β-Si3N4(0001) with surface densities of 6.0 nm⁻² for NH2 and 6.0 nm⁻² for NH, band of the symmetric N-C stretch of CH3 bonded to N (one mode per cell) at the reacting site after the step N-H* + Mo(NtBu)2(NMe2)2 → N-Mo(NtBu)2(NMe2)* + HNMe2, cell covering 1.5 square nanometres / rev-vdW-DF2 (remark: the product may have lower forms) / mean length of the stretching bonds 1.454 Å
α-cristobalite SiO2(101) surface with 4.9 single silanol groups per nm², band of the C-H stretch of CH bonded to two C and Ru (5 modes per cell) at the reacting site before the step O-Ru(C5H5)* + HCOOH → O-Ru(O2CH)* + CpH (earlier: RuCp2 binds at O-H and loses Cp as CpH), cell covering 1.6 square nanometres / DFT-PBEsol / mean length of the stretching bonds 1.092 Å
pristine Mo(110), band of the symmetric C-H stretch of CH3 bonded to three Mo (one mode per cell) at the reacting site after the step OMe* → O* + CH3* (earlier: OMe is adsorbed alone), cell covering 1.1 square nanometres / r2SCAN+rVV10 (remark: the product may have lower forms) / mean length of the stretching bonds 1.126 Å / Cartesian force constant between the bond's two atoms (along the bond) 22.6 eV/Å²
hydroxyl-covered monoclinic HfO2(001) with 7.6 bridged OH groups per nm², band of the O-H stretch of OH bonded to two Hf (the lower in wavenumber of 2 such; one mode per cell) at the reacting site after the step O-H* + O-MoO2Cl* → (O)2MoO2* + HCl (earlier: MoO2Cl2 binds at O-H and loses Cl as HCl), cell covering 1.1 square nanometres / DFT-PBEsol (remark: the product may have lower forms) / mean length of the stretching bonds 0.972 Å